Simulation summary

Compound	Case	Theory	Remark	Result
amorphous phase of In-Ga-Zn-O with 1:4:1 cation stoichiometry	O atom (neighbours Ga at 1.84 Å (which has 4 O), Ga at 1.89 Å (4 O), Zn at 1.96 Å (4 O)), quenched structure 7, no defects, broadening of 1 eV, energy axis shifted so the ZnO peak matches experiment	r2SCAN with half a core hole	such values missed their lab check; a learned potential made the glass	O K-edge onset energy (σ = 0.25 Mb) 532.51 eV; E_centroid (O K-edge XAS, 528–548 eV) 539.05 eV; energy of the 1st of 3 peaks in the oxygen K-edge X-ray absorption spectrum 536.2 eV; position of the 2nd of 3 oxygen K-edge absorption peaks 537.9 eV; O K-edge XANES peak position (peak 3 of 3) 539.5 eV
amorphous Ga-Zn oxide (Ga:Zn = 1:1)	O atom (neighbours Ga at 1.84 Å (which has 4 O), Zn at 2.01 Å (4 O), Zn at 2.04 Å (4 O), Ga at 2.22 Å (5 O)), defect-free, quenched sample 7, 1 eV broadening, energy scale calibrated to ZnO's measured peak	r2SCAN with a full core hole	such values missed their lab check; a learned potential made the glass	O K-edge onset energy (σ = 0.25 Mb) 532.31 eV; E_centroid (O K-edge XAS, 528–548 eV) 538.57 eV; energy of the 1st of 3 peaks in the oxygen K-edge X-ray absorption spectrum 534.7 eV; position of the 2nd of 3 oxygen K-edge absorption peaks 536.9 eV; O K-edge XANES peak position (peak 3 of 3) 543.6 eV
amorphous oxide of Ga and Zn in the atomic ratio 1:5	O atom (neighbours Ga at 1.87 Å (which has 4 O), Zn at 1.96 Å (4 O), Zn at 2.02 Å (3 O), Zn at 2.26 Å (4 O); 2.62 Å from the defect) at an O vacancy (charge 0; the missing O was bonded to 1 Ga and 2 Zn; nearest metals Ga at 1.5 Å, Zn at 1.5 Å, Zn at 1.8 Å, Ga at 3.1 Å and Zn at 3.2 Å), broadened by 1 eV, energy scale aligned to the experimental peak of ZnO	r2SCAN with half a core hole	such values missed their lab check; a learned potential made the glass	O K-edge onset energy (σ = 0.25 Mb) 532.22 eV; E_centroid (O K-edge XAS, 528–548 eV) 538.99 eV; energy of the 1st of 3 peaks in the oxygen K-edge X-ray absorption spectrum 534.2 eV; position of the 2nd of 3 oxygen K-edge absorption peaks 538.0 eV; O K-edge XANES peak position (peak 3 of 3) 541.8 eV
amorphous In-Ga oxide (In:Ga = 1:5)	O atom (neighbours Ga at 1.83 Å (which has 4 O), Ga at 1.84 Å (5 O), Ga at 2.02 Å (5 O)), defect-free, quenched sample 4, 1 eV broadening, energy scale calibrated to ZnO's measured peak	r2SCAN with a full core hole	such values missed their lab check; a learned potential made the glass	O K-edge onset energy (σ = 0.25 Mb) 532.26 eV; E_centroid (O K-edge XAS, 528–548 eV) 538.99 eV; energy of the 1st of 3 peaks in the oxygen K-edge X-ray absorption spectrum 533.9 eV; position of the 2nd of 3 oxygen K-edge absorption peaks 539.3 eV; O K-edge XANES peak position (peak 3 of 3) 544.8 eV
amorphous In-Ga-Zn oxide (In:Ga:Zn = 1:1:2)	O atom (neighbours Ga at 1.91 Å (which has 4 O), Ga at 1.98 Å (4 O), In at 2.19 Å (5 O), In at 2.26 Å (6 O); 2.0 Å from the defect) at an O vacancy (charge +2; the missing O was bonded to 1 In and 2 Ga; nearest metals Ga at 1.8 Å, In at 2.4 Å, Ga at 2.7 Å, Ga at 3.2 Å and In at 3.6 Å), 1 eV broadening, energy scale calibrated to ZnO's measured peak	r2SCAN with a full core hole	such values missed their lab check; a learned potential made the glass	O K-edge onset energy (σ = 0.25 Mb) 532.64 eV; E_centroid (O K-edge XAS, 528–548 eV) 538.58 eV; energy of the 1st of 2 peaks in the oxygen K-edge X-ray absorption spectrum 534.2 eV; position of the 2nd of 2 oxygen K-edge absorption peaks 538.1 eV
amorphous oxide of In and Ga in the atomic ratio 1:1	O atom (neighbours Ga at 1.87 Å (which has 4 O), In at 2.00 Å (4 O), In at 2.25 Å (5 O); 2.16 Å from the defect) at an O vacancy (charge +2; the missing O was bonded to 3 In and 1 Ga; nearest metals In at 2.3 Å, Ga at 2.4 Å, In at 2.6 Å, In at 2.8 Å and In at 3.8 Å), broadened by 1 eV, energy scale aligned to the experimental peak of ZnO	LAK with a full core hole on r2SCAN geometries	such values missed their lab check; a learned potential made the glass	O K-edge onset energy (σ = 0.25 Mb) 530.40 eV; E_centroid (O K-edge XAS, 528–548 eV) 538.18 eV; energy of the 1st of 5 peaks in the oxygen K-edge X-ray absorption spectrum 530.7 eV; position of the 2nd of 5 oxygen K-edge absorption peaks 533.0 eV; O K-edge XANES peak position (peak 3 of 5) 534.9 eV; E_peak (O K-edge XAS, peak 4 of 5) 539.5 eV
amorphous phase of In-Ga-Zn-O with 3:2:1 cation stoichiometry	O atom (neighbours In at 2.06 Å (which has 5 O), In at 2.07 Å (6 O), In at 2.13 Å (5 O)), quenched structure 6, no defects, broadening of 1 eV, energy axis shifted so the ZnO peak matches experiment	r2SCAN with half a core hole	such values missed their lab check; a learned potential made the glass	O K-edge onset energy (σ = 0.25 Mb) 531.39 eV; E_centroid (O K-edge XAS, 528–548 eV) 538.42 eV; energy of the 1st of 2 peaks in the oxygen K-edge X-ray absorption spectrum 533.4 eV; position of the 2nd of 2 oxygen K-edge absorption peaks 539.2 eV
amorphous InGaZnO4 (cooled at 270 K/ps)	O atom (neighbours Ga at 1.92 Å (which has 5 O), Zn at 1.94 Å (4 O), Zn at 2.08 Å (5 O), In at 2.36 Å (6 O)), defect-free, quenched sample 7, 1 eV broadening, energy scale calibrated to ZnO's measured peak	r2SCAN with half a core hole	such values missed their lab check; a learned potential made the glass	O K-edge onset energy (σ = 0.25 Mb) 532.10 eV; E_centroid (O K-edge XAS, 528–548 eV) 539.02 eV; energy of the 1st of 3 peaks in the oxygen K-edge X-ray absorption spectrum 534.4 eV; position of the 2nd of 3 oxygen K-edge absorption peaks 539.2 eV; O K-edge XANES peak position (peak 3 of 3) 542.0 eV
amorphous oxide of Ga and Zn in the atomic ratio 5:1	O atom (of a hydroxyl; neighbours Ga at 1.92 Å (which has 5 O), Ga at 1.95 Å (4 O); H at 0.989 Å; 0.99 Å from the defect) at interstitial H (charge +1; as a hydroxyl; nearest metals Ga at 2.4 Å, Ga at 2.4 Å, Ga at 2.4 Å, Ga at 2.5 Å and Ga at 2.9 Å), broadened by 1 eV, energy scale aligned to the experimental peak of ZnO	r2SCAN with a full core hole	such values missed their lab check; a learned potential made the glass	O K-edge onset energy (σ = 0.25 Mb) 534.43 eV; E_centroid (O K-edge XAS, 528–548 eV) 539.62 eV; position of the only O K-edge absorption peak 538.5 eV
amorphous form of In₂O₃	O atom (neighbours In at 2.08 Å (which has 5 O), In at 2.20 Å (6 O), In at 2.29 Å (5 O), In at 2.45 Å (6 O); 2.32 Å from the defect) at an O vacancy (charge +2; the missing O was bonded to 4 In; nearest metals In at 2.5 Å, In at 2.5 Å, In at 2.5 Å, In at 2.7 Å and In at 3.5 Å), broadened by 1 eV, energy scale aligned to the experimental peak of ZnO	LAK with a full core hole on r2SCAN geometries	such values missed their lab check; a learned potential made the glass	O K-edge onset energy (σ = 0.25 Mb) 530.54 eV; E_centroid (O K-edge XAS, 528–548 eV) 537.99 eV; energy of the 1st of 4 peaks in the oxygen K-edge X-ray absorption spectrum 531.9 eV; position of the 2nd of 4 oxygen K-edge absorption peaks 533.3 eV; O K-edge XANES peak position (peak 3 of 4) 538.1 eV; E_peak (O K-edge XAS, peak 4 of 4) 545.5 eV
amorphous oxide of In and Zn in the atomic ratio 1:5	O atom (neighbours Zn at 1.92 Å (which has 4 O), Zn at 2.01 Å (4 O), Zn at 2.07 Å (4 O), Zn at 2.12 Å (5 O)), quenched structure 6, no defects, broadening of 1 eV, energy axis shifted so the ZnO peak matches experiment	LAK with a full core hole on r2SCAN geometries	such values missed their lab check; a learned potential made the glass	O K-edge onset energy (σ = 0.25 Mb) 531.85 eV; E_centroid (O K-edge XAS, 528–548 eV) 538.53 eV; energy of the 1st of 3 peaks in the oxygen K-edge X-ray absorption spectrum 534.2 eV; position of the 2nd of 3 oxygen K-edge absorption peaks 538.0 eV; O K-edge XANES peak position (peak 3 of 3) 543.9 eV
amorphous phase of In-Ga-Zn-O with 1:2:1 cation stoichiometry	mean spectrum of 8 random O atoms, quenched structure 7, no defects, broadening of 1 eV, energy axis shifted so the ZnO peak matches experiment	r2SCAN with half a core hole	such values missed their lab check; a learned potential made the glass	O K-edge onset energy (σ = 0.25 Mb) 532.30 eV; E_centroid (O K-edge XAS, 528–548 eV) 539.02 eV; position of the only O K-edge absorption peak 537.8 eV